According to DFT-r2SCAN, Bi2In4LiCs (P3m1) has a heat of formation of -0.17 eV/atom.
At the N12 level, Ru3W2Ta3 (Imm2) (remark: doubtful: it includes the strain energy of another functional's geometry) shows a heat of formation of 0.00 eV/atom.